Calculated properties

ωB97M(2)//PBE0-D3(BJ) gives gaseous Ni(iPr-dad)2 (iPr-dad: 1,4-diisopropyl-1,4-diazabutadiene) an energy of the broken-symmetry triplet relative to the broken-symmetry singlet of 37.4 kJ/mol.